Computed values

Crystal  Space group  Method  Modulus of rigidity [GPa]  Young's modulus (Y) [GPa]
CaCu  P21/m  DFT-r2SCAN  21  53